elementary step Ir(MeNC(Me)NMe)(CO)2* → Ir(CH3NC(CH3)NCH2)(CO)2* + H* on a C2H5-precovered (5.0 nm⁻²) Ir(111) slab, 1.61 nm² cell, Me-amd: N,N'-dimethylacetamidinate; RPBE//rev-vdW-DF2 (remark: the reactant is unbound in this method, so this means little); activation energy from the adsorbed reactant: 1.03 eV
amorphous multicomponent oxide with In, Ga and Zn cations in a mole ratio of 3:1:2, O atom (bonded to 2 In and 1 Ga; 3.32 Å from the defect) at an O vacancy (charge 0; the missing O was bonded to 2 In, 1 Ga and 1 Zn; nearest metals In at 1.7 Å, Ga at 1.8 Å, In at 2.7 Å, Zn at 2.7 Å and Ga at 3.6 Å); DFT (r2SCAN) (remark: not checked against measurements; a learned potential made the glass; with the core hole its sign may differ); initial-state ΔBE(O 1s) vs. the O mean in the defect-free film: -0.56 eV; initial-state O 1s core-level binding energy shift relative to the same atom in the defect-free structure: -0.27 eV
Pca2_1 ZrO2 (011) slab in vacuum (8 cation layers), P ∥ c, 4 H2O(ads) per face and 1 H⁺ transferred (+ face → − face) per 38 Å² cell; r2SCAN+rVV10 (remark: not checked against measurements; some molecules are loosely bound and turn easily; sensitive to the arrangement of H); vacuum level (VL) offset of the +P face with respect to the −P face: 1.31 eV
NiSi(010) surface step SiH2CH2CHCH2(ad) → SiHCH2CHCH2(ad) + H(ad) (Ni/Si-terminated, cell edges b < a < c); r2SCAN+rVV10//rev-vdW-DF2 (remark: not checked against measurements); reaction energy relative to isolated adsorbed species, without coadsorbate interactions: -0.28 eV